DFT results

Q: What does DFT-PBE give for Mn2FeNi3 (Pmmm, orthorhombic)?
A: The net magnetic moment μ is 1.08 μ_B/atom.